Computed values

According to r2SCAN, cubic Pb₂SnTiO₆ [Fm3̄m] has an electron effective mass of 0.30 m₀.
At the PBE level, orthorhombic Mg₂Zn₂TeSe₃ [Fmm2] (-1.5% biaxial strain in the (001) plane) shows an electron effective mass of 0.14 m₀.
According to r2SCAN, trigonal Sc₂InN₃ [P3̄m1] has an electron effective mass of 0.57 m₀.
According to PBE+D3(BJ), tetragonal AuI [P4₂/ncm] has an electron effective mass of 0.50 m₀.
At the rev-vdW-DF2 level, orthorhombic CdSn₂ZnO₄ [Imm2] (at 3 GPa) shows an electron effective mass of 0.70 m₀.
According to r2SCAN, monoclinic TiGeSiO₆ [P2] (-3.6% uniaxial strain along [001], other dimensions held) (remark: doubtful) has an electron effective mass of 4.17 m₀.
At the PBEsol level, YInGaN3 [C2/m] (at 12 GPa) shows an electron effective mass of 0.15 m₀.
At the PBE level, rhombohedral KLiO₈I₂ [R3̄m] (at 7.5 GPa) shows an electron effective mass of 0.36 m₀.
According to PBEsol, orthorhombic Mg₂H₂GeO₅ [Imm2] (+1.5% shear strain between [010] and [001]) has an electron effective mass of 0.44 m₀.
According to PBEsol, rhombohedral GeSi₃ [R3m] (+2.4% uniaxial strain along [0001]) (remark: doubtful: the gap is so narrow that the bands may be inverted) has an electron effective mass of 0.27 m₀.
According to r2SCAN, monoclinic Hf₂ZrTiO₈ [Cm] (-2% biaxial strain in the (010) plane) has an electron effective mass of 1.04 m₀.
According to PBEsol, triclinic Ba₃SrMo₄O₁₆ [P1] (+0.75% biaxial strain in the (010) plane) (remark: doubtful) has an electron effective mass of 2.38 m₀.
At the r2SCAN level, orthorhombic Sr₂HfZrO₆ [Pmm2] shows an electron effective mass of 0.53 m₀.
According to PBE, Ba2HfZrO6 [Fm-3m] (at 6 GPa) has an electron effective mass of 0.48 m₀.
According to PBEsol, arsenopyrite (FeAsS) (+6.75% shear strain between [100] and [010]) (remark: doubtful) has an electron effective mass of 2.94 m₀.
At the PBE level, monoclinic YScAl₄N₆ [Cm] (-1.5% biaxial strain in the (001) plane) shows an electron effective mass of 0.44 m₀.
At the LDA level, orthorhombic LiInBr₄ [Cmmm] shows an electron effective mass of 0.27 m₀.
According to mBJ, monoclinic SnSiO₄ [C2] (+2.4% biaxial strain in the (010) plane, other dimensions held) has an electron effective mass of 0.88 m₀.
According to PBE, stishovite (SiO₂) has an electron effective mass of 0.42 m₀. Experiment gives SiO2 (amorphous) an electron mass of 0.5 m_e (film, tunnelling effective mass, thermally grown thin oxide, Fowler-Nordheim tunnelling).
At the MS2 level, monoclinic La₂YLuO₆ [Pm] (on the lattice of La2YScO6) shows an electron effective mass of 0.60 m₀.
According to GFN1-xTB (tight binding), monoclinic ZrSi₂N₄ [Pm] (-2.4% uniaxial strain along [010]) (remark: doubtful) has an electron effective mass of 3.85 m₀.
According to PBE, tetragonal LaCuTi₂O₆ [P4/mmm] (remark: doubtful) has an electron effective mass of 0.65 m₀.
According to r2SCAN, KAgO [I4/mmm] (+1.5% shear strain between [110] and [001]) has an electron effective mass of 0.62 m₀.
According to PBE, MgZn5Te6 [Cm] has an electron effective mass of 0.09 m₀.